DFT results

- Cd₄ZnS₂Se₃ (space group Imm2): PET-OMat-S (machine-learned potential) (remark: without LO-TO splitting) highest zone-center phonon frequency 285 cm-1
- NaBrF2 (space group P63/mmc), at 16 GPa: hybrid DFT (HSE06) (remark: without LO-TO splitting) highest zone-center phonon frequency 625 cm-1
- Fe₂PtPd (space group Cmmm): BLYP density of states within about 0.2 eV of the Fermi level 0.752 states/eV per atom, mean Fermi velocity 3.876 10⁵ m/s, spin polarisation near the Fermi level -57.15 %, largest spin moment on one atom 2.958 μB
- In3NPAs (space group P3m1), at 4 GPa: SevenNet-0 (machine-learned potential) volume 22.3 Å³/atom
- zinc-blende beryllium telluride: DFT (r2SCAN) volume 22.7 Å³/atom
- MgPd5 (space group Cmmm), at 4.5 GPa: DFT-LDA theoretical band gap 0.00 eV
- AgTaCu₂ (space group P6̄m2): DFT (PBEsol) resistivity times mean free path, ρλ (mean over directions) 9.362 10⁻¹⁶ Ω m², resistivity times mean free path, ρλ (in the basal plane) 7.910 10⁻¹⁶ Ω m², resistivity times mean free path, ρλ (along c) 14.79 10⁻¹⁶ Ω m², Poisson's ratio (Hill average) 0.374, longitudinal speed of sound in a polycrystal 4.178 km/s, transverse speed of sound in a polycrystal 1.876 km/s
- InGa3P2Sb2 (space group R3m): PET-OMat-S (machine-learned potential) elastic constant C44 24.38 GPa, Poisson's ratio (Hill average) 0.274, Vickers hardness (empirical estimate) 3.952 GPa, longitudinal speed of sound in a polycrystal 4.149 km/s, transverse speed of sound in a polycrystal 2.314 km/s, elastic Debye temperature 256.5 K
- RaSrSeTe (space group R3m): AM05 volume 37.8 Å³/atom
- HfMoNiSi₂ (space group I4̄m2): rVV10 volume 15.4 Å³/atom
- MgGeZn₂O₄ (space group Pmm2): rVV10 volume 13.9 Å³/atom
- TaPt₅ (space group C2/m): vdW-DF3-opt2 density of states within about 0.2 eV of the Fermi level 0.661 states/eV per atom
- AlB4N5 (space group I-4m2), -1.5% biaxial strain in the (001) plane: DFT (PBEsol) (remark: without LO-TO splitting) highest zone-center phonon frequency 1215 cm-1
- In₂PSb (space group P3m1): HISS volume 29.5 Å³/atom
- PbTiF₆ (space group Fm3̄m), +3% strain applied along the [001] axis: DFT (r2SCAN) energy relative to the unstrained cell 6.344 meV/atom, uniaxial stress, positive in tension 3.062 GPa
- HgZnSSe (space group R3m): hybrid DFT (HSE06) theoretical band gap 1.21 eV
- CaAl₃Au₄ (space group P4/mmm), in the unit cell of CaMg₃Au₄: HISS+SOC theoretical band gap 0.00 eV
- GeSi4C5 (space group R3m): DFT-LDA (remark: doubtful: it includes the strain energy of another functional's geometry) formation energy -0.11 eV/atom
- Ca3Cu2O5 (space group Immm): MACE-MPA-0 (machine-learned potential) bulk modulus 118 GPa
- CsAlSi (space group P6̄m2): DFT (PBEsol) elastic constant C44 11.98 GPa, Poisson's ratio (Hill average) 0.231, longitudinal speed of sound in a polycrystal 4.299 km/s, transverse speed of sound in a polycrystal 2.542 km/s, elastic Debye temperature 264.9 K
- Co₅IrNi₃ (space group P31m): r2SCAN+rVV10 density of states within about 0.2 eV of the Fermi level 0.849 states/eV per atom, spin polarisation near the Fermi level -64.00 %, largest spin moment on one atom 1.954 μB
- SiGeO₄ (space group Cc), under biaxial strain of -0.8% in the (001) plane: DFT (r2SCAN) (remark: without LO-TO splitting) highest zone-center phonon frequency 1120 cm-1
- dimanganese nitride (space group P6₃/mmc), pressurized to 2 GPa: TM theoretical band gap 0.00 eV
- BaTiP2S8 (space group P-3), +4.5% biaxial strain in the (0001) plane, other dimensions held: DFT (r2SCAN) mean distance to the nearest neighbour 2.210 Å, shortest distance from Ba to its first shell of neighbours 3.516 Å, longest distance from Ba to its first shell of neighbours 3.613 Å